{"formula": "Al3Li", "sg": "Pm-3m", "case": "interstitial Li, in an open site, not as a dumbbell, lowest such form found", "xc": "PBEsol + dilute-defect thermodynamics with r²SCAN vibrations", "remark": "not checked against measurements", "base-10 logarithm of the equilibrium number of defects per lattice site at 400 °C in the stoichiometric compound": -15.4, "log₁₀ of the thermal-equilibrium defect concentration per lattice site at 400 °C for an 0.2 at.% Al excess": -15.4, "log₁₀ of the thermal-equilibrium defect concentration per lattice site at 400 °C for an 0.2 at.% Li excess": -15.3}
{"formula": "Mo(CO)6 adsorbed on Mo(110) precovered with 4.6 H per nm²", "case": "1.75 nm² cell", "xc": "rev-vdW-DF2", "total net Bader charge summed over the adsorbate atoms [e]": -3.04, "work function change upon adsorption, ΔΦ [eV]": 0.29, "top harmonic vibrational frequency of the adsorbed species [cm-1]": 2020}
{"formula": "(110) ZnF2", "case": "reaction ZnBr* + F* → Zn vacancy + ZnFBr(g) at a top Zn atom (originally bonded to 5 F), periodic surface cell, 1.65 nm² in area", "xc": "ωB97M-V//r²SCAN+rVV10", "remark": "not checked against measurements", "ΔE_des of the etch product [eV]": 3.44}
{"formula": "SiC", "sg": "P63mc, #186", "case": "decohesion at a (0001) layer of interstitial hydrogen atoms, 4H polytype, 24.4 H per nm² or 2 per primitive cell of the plane, neutral cell, cut between atomic planes 1.89 Å apart, with Si outermost on one side and C on the other, with H in the crystal before cleaving", "xc": "DFT (r2SCAN)", "remark": "the guests by themselves already part the crystal", "H QTAIM charge (lower of 2 unique values) [e]": -0.67, "Bader charge on H (higher of 2 distinct values) [e]": 0.02, "d_min(H-C) [Å]": 1.101, "expansion perpendicular to the sheet [Å]": 3.12, "d_min(H-Si) [Å]": 1.493}
{"formula": "CO2* on Al/Ni-terminated NiAl(110)", "xc": "detailed balance with unit sticking on r²SCAN+rVV10//rev-vdW-DF2", "remark": "the same calculation in rev-vdW-DF2 missed its lab check on binding energies", "base-10 logarithm of the desorption rate constant in s⁻¹ at 200 °C": 7.1, "base-10 logarithm of the desorption rate constant in s⁻¹ at 300 °C": 8.7, "base-10 logarithm of the desorption rate constant in s⁻¹ at 400 °C": 9.8}
{"formula": "Σ37 (743)[-111] symmetric tilt grain boundary in CsCl-type IrAl", "xc": "r²SCAN + Landauer transport", "remark": "this method missed its lab check on pure metals' clean boundaries; may depend on the cell's size; may not be converged", "specific resistance (resistance × area) [fΩ m²]": 7.02, "mean reflection coefficient for electrons [%]": 68.6, "areal Landauer conductance [×10¹⁵ S/m²]": 0.09776}
{"formula": "amorphous 1:1:2 indium-gallium-zinc oxide", "case": "In atom (bonded to 6 O; 3.68 Å from the defect) at an O vacancy holding one H (charge -1; as H on metal; the missing O was bonded to 1 In, 1 Ga and 2 Zn; nearest metals Zn at 2.1 Å, In at 2.3 Å, Zn at 2.3 Å, Ga at 2.5 Å and Ga at 3.4 Å)", "xc": "HSE06 on r²SCAN geometries", "remark": "such values missed their lab check, which had only other elements; a learned potential made the glass; metals trap two of the electrons, and in HSE06 such forms are almost never as stable as charge +1; includes a lasting rearrangement of the glass", "¹¹⁵In quadrupolar coupling constant C_Q [MHz]": 193}
{"formula": "FeSi-type RuSi", "case": "Al at an interstitial site", "xc": "DFT (r2SCAN)", "remark": "may be far off, from a poor partition", "aluminum Bader net charge at a total defect charge of +3 [e]": 2.21, "aluminum Bader net charge at a total defect charge of +2 [e]": 2.21}
{"formula": "gaseous PtF3", "case": "name: platinum trifluoride", "xc": "ωB97X-D3(BJ)", "energy of zero-point vibrations [eV]": 0.159}
{"formula": "borophosphosilicate glass with three B and two P to 14 Si (modelled as Si28B6P4O75)", "case": "one CO molecule", "xc": "transition-state theory on r²SCAN on r²SCAN+rVV10 geometries", "remark": "not checked against measurements; the glass is a bond-switching model; uncertain by an order of magnitude or more; a real film may be far more permeable; in some cells what the saddle joins is unconfirmed, or the top is approximate, as no saddle converged", "log10 P (P in mol m⁻¹ s⁻¹ Pa⁻¹, dilute gas, 25 °C, median of 5 cells)": -32.5, "log10 P (P in mol m⁻¹ s⁻¹ Pa⁻¹, dilute gas, 200 °C, median of 5 cells)": -26.1, "log10 P (P in mol m⁻¹ s⁻¹ Pa⁻¹, dilute gas, 400 °C, median of 5 cells)": -22.8, "log10 P (P in mol m⁻¹ s⁻¹ Pa⁻¹, dilute gas, 900 °C, median of 5 cells)": -19.4}
{"formula": "Ga–N bond cleavage in Ga(OH)2(H2O)-NH2 (a cluster model of GaN) by H3PO4 in aqueous solution", "case": "extra explicit waters: 3, etchant: 1 M, path: new group binds to the metal first", "xc": "LC-ωPBE-D3(BJ)/SMD//B3LYP-D4", "remark": "this method missed its lab check; includes the metal's uptake of water; the metal may hold too few waters", "ΔGRC relative to isolated reactants (T = 25 °C) [kJ mol⁻¹]": 0.3, "ΔG‡(TS1) relative to separated reactants (Ga–O formation + 2 H transfers, 25 °C) [kJ mol⁻¹]": 20.6, "G(intermediate) − G(separated reactants) at 25 °C (bond intact, new non-aqua ligand on the metal) [kJ mol⁻¹]": -24.8, "relative free energy of TS2 at 25 °C (Ga-N cleavage, separated reactants taken as zero) [kJ mol⁻¹]": 32.0, "Gibbs free energy of the product complex relative to the separated reactants at 25 °C [kJ mol⁻¹]": -26.6}
{"formula": "H-covered Ge(001)-2×1 doped with a single Ga atom at the first atom's dimer-partner site", "case": "reaction H* + H* → H2(g) (recombinative desorption) at neighbouring atoms of two dimers in one row (Ge-H and Ge-H), no H bonded to Ga, surface unit cell of 2.56 nm²", "xc": "RPBE//r²SCAN+rVV10", "remark": "r2SCAN+rVV10 missed its lab check on barriers", "Ea [eV]": 1.38, "reverse barrier height with respect to the products in their adsorbed state [eV]": 0.43}
{"formula": "wurtzite AlN", "case": "substitutional Si on the N site, μ_tot(q = +5) = 0 μB, μ_tot(q = +4) = 1 μB, q = +4 in a metastable atomic configuration", "xc": "DD-r²SCAN", "remark": "the same atoms are lower as another defect; it has rearranged away from the named sites; one charge is never the lowest (negative U); an unsure charge correction", "(+5/+4) thermodynamic transition level above the valence band edge [eV]": 2.47, "(+5/+4) thermodynamic transition level below the conduction band edge [eV]": 4.18}
{"formula": "the reaction cyclo[C(CH3)(SiI3)CHCHCHCH]* → cyclo[C(CH3)(SiI2)CHCHCHCH]* + I* on Si-terminated PtSi(011) (axes b < a < c)", "xc": "r²SCAN+rVV10//rev-vdW-DF2", "remark": "the same calculation in rev-vdW-DF2 missed its lab check", "reaction barrier measured from the adsorbed reactant [eV]": 0.62, "transition-state level on the energy profile, with the gas-phase reactant as zero [eV]": -1.65}
{"formula": "w-AlN:In with In at 8.33% of cation sites", "case": "biaxially strained (-1%) (0001) film, single Al44In4N48 SQS, coherent polarization reversal through the layered hexagonal phase", "xc": "DFT (r2SCAN)", "remark": "the same calculation in r2SCAN+rVV10 missed its lab check; real films switch at far lower fields", "intrinsic coercive field from max. dE/dP along the path, forward switching [MV/cm]": 43.7, "intrinsic Ec from the steepest slope of the path (backward) [MV/cm]": 43.8}
{"formula": "amorphous oxide of In and Ga in the atomic ratio 1:1", "case": "Ga atom (bonded to 4 O; 3.94 Å from the defect) at an O vacancy holding one H (charge -1; as H on metal; the missing O was bonded to 1 In and 2 Ga; nearest metals Ga at 1.9 Å, Ga at 2.1 Å, In at 2.2 Å, In at 3.5 Å and Ga at 3.7 Å)", "xc": "DFT (r2SCAN)", "remark": "such values missed their lab check; a learned potential made the glass; metals trap two of the electrons, and in HSE06 such forms are almost never as stable as charge +1", "⁷¹Ga quadrupolar coupling constant C_Q [MHz]": 8.9, "EFG asymmetry parameter η": 0.53}
{"formula": "neutral Na atom interacting with a neutral In atom in vacuum", "case": "lowest-energy electronic solution found, head-on encounter, energy as ECM", "xc": "scalar-relativistic r²SCAN", "remark": "not checked against measurements", "minimum approach distance at an energy of 1000 eV [Å]": 0.508, "minimum approach distance at an energy of 3000 eV [Å]": 0.3381}
{"formula": "heavily doped Ge (Fd-3m) with B substituting for 1.85% of the host atoms (8.1×10²⁰ cm⁻³)", "case": "neutral dopants arranged periodically, fixed undoped r2SCAN cell, without spin-orbit interaction, Ec evaluated at L", "xc": "HSE06 on r²SCAN geometries", "remark": "this method missed its lab check; the band edge that is followed isn't the host's outermost in this method", "calculated energy gap change of the dopant-free host with an equal number of holes in a homogeneous neutralizing background [eV]": -0.022}
{"formula": "polar-face SiO2/4H-SiC interface model 4", "case": "C atom (bonded to 1 F at 1.39 Å and 3 C at 1.63 Å; bonded to the added F; 0.9 Å into the 4H-SiC from the interface at the Si face (0001) of 4H-SiC) at a C dangling bond (backed by three C, a C on a Si site of the top layer) with added F (charge 0; 0.2 Å into the 4H-SiC from the interface at the Si face (0001) of 4H-SiC) in a stack", "xc": "r²SCAN ΔSCF on HSE06 geometries", "remark": "atoms' shifts narrowly missed their lab check; one small model of the interface", "C 1s XPS chemical shift from the mean binding energy in the defect-free 4H-SiC interior [eV]": 4.88}
{"formula": "neutral Ar atom interacting with a neutral I atom in vacuum", "case": "lowest electronic state found, interaction energy divided by the bare nuclear Coulomb repulsion", "xc": "scalar-relativistic r²SCAN", "remark": "not checked against measurements", "φ(r = 0.6 Å)": 0.0436, "φ(r = 0.7 Å)": 0.0307, "φ(r = 0.8 Å)": 0.0225, "φ(r = 0.9 Å)": 0.0170, "φ(r = 1 Å)": 0.0130, "φ(r = 1.1 Å)": 0.00999}
{"formula": "gas-phase reaction Te(NH2)2 → Te(NH2) + NH2", "xc": "ωB97M-V//PBE0-D3(BJ)", "remark": "not checked against measurements", "bond strength as the dissociation enthalpy at T = 298 K [kJ mol⁻¹]": 229.8, "ΔrG (298 K, 1 bar) [kJ mol⁻¹]": 182, "ΔrG (500 K, 1 bar) [kJ mol⁻¹]": 149, "ΔrG (700 K, 1 bar) [kJ mol⁻¹]": 117}
{"formula": "Mo5Ge3C", "sg": "P63/mcm", "case": "r2SCAN structure", "xc": "r²SCAN + Boltzmann transport with a constant mean free path", "remark": "this method missed its lab check; so anisotropic that a polycrystal's value can lie far from the mean", "weak-field ordinary Hall coefficient at 295 K with the magnetic field along the a axis [×10⁻¹⁰ m³/C]": 1.40, "ordinary part of the weak-field Hall coefficient at 295 K for H//c (RH < 0 if electron-like) [×10⁻¹⁰ m³/C]": -7.56, "orientationally averaged weak-field ordinary Hall coefficient at 295 K [×10⁻¹⁰ m³/C]": -1.58}
{"formula": "Sc-doped m-HfO2 (space group P21/c), 6.25 cat.% Sc, with 1.56% compensating and 1.56% uncompensated vacancies on the O sites", "case": "zero pressure, one Hf30Sc2O62 SQS", "xc": "r²SCAN+rVV10", "mean BEC of Sc [e]": 3.98, "mean BEC of Hf [e]": 5.05, "mean BEC of O [e]": -2.57}
{"formula": "Pd2Si", "sg": "P-62m, #189", "case": "interstitial O (O_i) diffusion", "xc": "DFT (r2SCAN)", "remark": "not checked against measurements; reaching this path from the most stable site may cost more", "Em along [001] (no ZPE) [eV]": 1.04, "Em along [001] (with ZPE) [eV]": 1.04}